Simulation summary

## rhombohedral InGaAl3P5 (R3m, No. 160)
PET-OMat-S (machine-learned potential) results
remark: without LO-TO splitting
highest phonon wavenumber at q = 0 (without LO–TO splitting): 454 cm⁻¹

## trigonal MgCdSSe (P3m1, No. 156), silver replacing magnesium (AgMg) (next to 4 Se), sublattice concentration 1/8
HSE results
remark: doubtful
net spin magnetization integrated over the cell: 1 μ_B

## tetragonal VCr3 (P4/mmm, No. 123), niobium replacing vanadium (Nb_V), sublattice concentration 1/8
GGA-PBEsol results
ΔE_sub: 0.9 eV

## rhombohedral TaNb2WC3 (R3m, No. 160), neutral tantalum vacancy defect (VTa), calculated in a cell of 28 atoms
DFT-LDA results
electronic density of states near the Fermi level (within about 0.4 eV): 0.456 states/eV per atom

## tetragonal Ag2Cu (P4/mmm, No. 123), neutral copper vacancy defect (VCu), calculated in a cell of 24 atoms
HSE results
electronic density of states near the Fermi level (within about 0.4 eV): 0.235 states/eV per atom

## trigonal Ga4Al4Te3Se5 (P3m1, No. 156), antimony replacing selenium (SbSe) (site 2 of 5), sublattice concentration 1/20
r2SCAN+D3(BJ) results
calculated largest gap near EF: 0.937 eV
calculated energy of the lowest unoccupied state relative to the highest occupied state: 0.000 eV

## orthorhombic ZrPt6Zn5(010) surface (Cmmm, No. 65), slab thickness = 18.0 Å
r²SCAN results
electronic density of states near the Fermi level (within about 0.2 eV): 0.398 states/eV per atom

## Nb2CSSe, neutral niobium vacancy defect (VNb) (6-fold site) in a sheet, 35-atom cell, chemical potentials of the pure elements
PET-OMAD-S (machine-learned potential) results
formation energy E_f: 5.8 eV

## trigonal CaMg2AsSb(11-20) surface (P3m1, No. 156), slab thickness = 13.5 Å
HSE results
⟨dNN⟩: 2.760 Å
extent of the slab's atomic coordinates along the surface normal: 11.90 Å
minimum nearest-neighbour distance: 2.608 Å

## monoclinic MgHg3Zn2S6 (Cm, No. 8), neutral sulfur vacancy defect (VS) (next to 3 Hg and 1 Mg), calculated in a cell of 36 atoms
HSE results
average outward displacement of the defect's nearest neighbors: -0.317 Å
maximum host-atom displacement Δr_max: 0.940 Å

## monoclinic Hg3ZnSe2Te2 (Pm, No. 6), neutral mercury vacancy defect (VHg) (site 2 of 3), 32-atom cell, chemical potentials of the pure elements
SevenNet-l3i5 (machine-learned potential) results
formation energy E_f: 0.4 eV

## tetragonal V2Al (I4/mmm, No. 139), neutral boron interstitial defect (B_i), calculated in a cell of 27 atoms
GGA-PBEsol results
electronic density of states near the Fermi level (within about 0.4 eV): 0.875 states/eV per atom

## monoclinic LiSeAsS (Cm, No. 8)
r²SCAN results
enthalpy of formation: -0.7 eV/atom

## tetragonal Ca2Cu3AlGe4 (P-4m2, No. 115), neutral oxygen interstitial defect (O_i), calculated in a cell of 30 atoms
GGA-PBEsol results
electronic density of states near the Fermi level (within about 0.4 eV): 0.293 states/eV per atom

## Ni4Pd2InSn (Amm2)
OFR2 results
remark: doubtful: it includes the strain energy of another functional's geometry
ΔE_mix vs. P-6m2 Ni6InSn and P-6m2 Pd6InSn: 35.90 meV atom⁻¹

## ScHfRuNi (F-43m), Mn substituting for Ru, 1 in 8
GGA-PBEsol results
electronic density of states near the Fermi level (within about 0.4 eV): 0.649 states/eV per atom

## Se2Te (C2)
M06-2X results
remark: doubtful
calculated E_gap: 3.1 eV

## Zr2Ti3NbN6 (P3m1), neutral Ti-on-Nb antisite, 48-atom cell, from the pure elements
GGA-PBEsol results
formation energy E_f: -1.4 eV

## FrNa2LiCu2P2 (C2/m)
GGA-PBEsol results
enthalpy of formation: -0.3 eV/atom

## alpha-Ta, yttrium on a lattice site (YTa), sublattice concentration 1/32
SevenNet-0 (machine-learned potential) results
ΔE_sub: 1.8 eV

## Y2Co2Zn (Immm)
HSE results
electronic density of states near the Fermi level (within about 0.2 eV): 0.408 states/eV per atom

## InAl4P3Sb2 (R3m), (11-20) surface, 6.2 Å film
HSE results
calculated E_gap: 0.8 eV

## monoclinic LiSb3O8 (P2_1/c, No. 14), neutral interstitial oxygen (O_i), 48-atom cell, chemical potentials of the pure elements
HSE results
remark: doubtful: it includes the strain energy of another functional's geometry
formation energy E_f: 2.6 eV

## tetragonal CuGaAl(100) surface (P4/nmm, No. 129), slab thickness = 22.4 Å
r2SCAN+D3(BJ) results
electronic density of states near the Fermi level (within about 0.2 eV): 0.314 states/eV per atom